DFT results

Fe5GeSi2 [Cmcm], interstitial H atom by DFT-r2SCAN → binding energy of an extra hydrogen atom to the host lattice -0.25 eV, ΔV on adding one H atom -1.7 Å³, change in the cell's net magnetic moment due to a single hydrogen interstitial 1.87 Bohr magnetons, decrease in total magnetic moment on adding one H atom -1.87 Bohr magnetons
Be4Ni5Zn [R-3m], interstitial H atom by DFT-r2SCAN → binding energy of an extra hydrogen atom to the host lattice -0.59 eV, ΔV on adding one H atom 3.3 Å³, change in the cell's net magnetic moment due to a single hydrogen interstitial -2.29 Bohr magnetons
Ga2TiZn [P4/mmm], interstitial H atom by DFT-r2SCAN → binding energy of an extra hydrogen atom to the host lattice -1.03 eV, ΔV on adding one H atom 3.4 Å³, change in the cell's net magnetic moment due to a single hydrogen interstitial 0.00 Bohr magnetons
N36Na11Zr24 [P-31m], interstitial H atom by DFT-r2SCAN → binding energy of an extra hydrogen atom to the host lattice 1.83 eV, ΔV on adding one H atom -0.7 Å³, change in the cell's net magnetic moment due to a single hydrogen interstitial 0.00 Bohr magnetons
layered hexagonal MgMoN2, interstitial H atom by DFT-r2SCAN (remark: may include the filling of a band) → binding energy of an extra hydrogen atom to the host lattice -2.87 eV
Mg2NiTb [Cmcm], interstitial H atom by DFT-r2SCAN (remark: 4f moments left out) → binding energy of an extra hydrogen atom to the host lattice 0.49 eV, ΔV on adding one H atom 2.6 Å³, change in the cell's net magnetic moment due to a single hydrogen interstitial 0.00 Bohr magnetons
Al4AsSb3 [I-42m], interstitial H atom by r²SCAN+rVV10 → binding energy of an extra hydrogen atom to the host lattice -1.30 eV, ΔV on adding one H atom -4.0 Å³, change in the cell's net magnetic moment due to a single hydrogen interstitial 0.00 Bohr magnetons
BeGa2N4Si [I-4], interstitial H atom by DFT-r2SCAN → binding energy of an extra hydrogen atom to the host lattice -3.06 eV, ΔV on adding one H atom 6.5 Å³, change in the cell's net magnetic moment due to a single hydrogen interstitial 1 Bohr magnetons
zincblende manganese(II) telluride, interstitial H atom by r²SCAN+rVV10 → binding energy of an extra hydrogen atom to the host lattice -0.64 eV, ΔV on adding one H atom -10.9 Å³, change in the cell's net magnetic moment due to a single hydrogen interstitial 1 Bohr magnetons
Lu6V36C35 [C2/m], interstitial H by DFT-r2SCAN → binding energy of an extra hydrogen atom to the host lattice 1.12 eV, ΔV on adding one H atom 0.8 Å³, change in the cell's net magnetic moment due to a single hydrogen interstitial 0.00 Bohr magnetons
Ni6Sc3Si2 [Im-3m], interstitial H atom by DFT-r2SCAN → binding energy of an extra hydrogen atom to the host lattice 0.85 eV, ΔV on adding one H atom -1.1 Å³, change in the cell's net magnetic moment due to a single hydrogen interstitial 0.00 Bohr magnetons
BiIn4Te3 [R-3m], interstitial H atom by r²SCAN+rVV10 (remark: in a cell of 24 atoms) → binding energy of an extra hydrogen atom to the host lattice -0.83 eV, ΔV on adding one H atom 12.2 Å³
Ni6PtSn [Fm-3m], interstitial H atom by DFT-r2SCAN (remark: in a cell of 8 atoms) → binding energy of an extra hydrogen atom to the host lattice 0.07 eV, ΔV on adding one H atom 1.1 Å³
B2BeRu5W2 [P4/mbm], interstitial H atom by DFT-r2SCAN → binding energy of an extra hydrogen atom to the host lattice -0.21 eV, ΔV on adding one H atom 2.4 Å³, change in the cell's net magnetic moment due to a single hydrogen interstitial 0.00 Bohr magnetons
LiMg2Hf9N12 [P-3m1], interstitial H by DFT-r2SCAN → binding energy of an extra hydrogen atom to the host lattice -1.50 eV, ΔV on adding one H atom 3.2 Å³, change in the cell's net magnetic moment due to a single hydrogen interstitial 0.00 Bohr magnetons
Fe6GaGe [Fm-3m], interstitial H atom by DFT-r2SCAN → binding energy of an extra hydrogen atom to the host lattice 0.01 eV, ΔV on adding one H atom 1.8 Å³, change in the cell's net magnetic moment due to a single hydrogen interstitial 0.44 Bohr magnetons, decrease in total magnetic moment on adding one H atom -0.44 Bohr magnetons
BeMgP4Sn2 [I-4], interstitial H atom by DFT-r2SCAN (remark: may include the filling of a band) → binding energy of an extra hydrogen atom to the host lattice -1.47 eV
BeP2Si [I-42d], interstitial H atom by r²SCAN+rVV10 (remark: may include the filling of a band) → binding energy of an extra hydrogen atom to the host lattice -1.87 eV
In2PSb [I-42d], interstitial H atom by r²SCAN+rVV10 (remark: may include the filling of a band) → binding energy of an extra hydrogen atom to the host lattice -1.42 eV
Ni2ScY2 [R-3], interstitial H atom by DFT-r2SCAN → binding energy of an extra hydrogen atom to the host lattice 0.98 eV, ΔV on adding one H atom -2.2 Å³, change in the cell's net magnetic moment due to a single hydrogen interstitial 0.00 Bohr magnetons
L21 GeNi2Zn, interstitial H atom by DFT-r2SCAN → binding energy of an extra hydrogen atom to the host lattice -0.71 eV, ΔV on adding one H atom 14.0 Å³, change in the cell's net magnetic moment due to a single hydrogen interstitial 0.00 Bohr magnetons
Ga5GeTi2 [P4_2/nnm], interstitial H atom by DFT-r2SCAN → binding energy of an extra hydrogen atom to the host lattice -0.94 eV, ΔV on adding one H atom 3.6 Å³, change in the cell's net magnetic moment due to a single hydrogen interstitial 0.00 Bohr magnetons
CrO3Pm [Pnma], interstitial H atom by DFT-r2SCAN (remark: 4f moments left out) → binding energy of an extra hydrogen atom to the host lattice -2.56 eV, ΔV on adding one H atom 8.7 Å³, change in the cell's net magnetic moment due to a single hydrogen interstitial 1 Bohr magnetons
In4As3Te [I-42m], interstitial H by r²SCAN+rVV10 (remark: in a cell of 8 atoms) → binding energy of an extra hydrogen atom to the host lattice -0.19 eV, ΔV on adding one H atom -7.3 Å³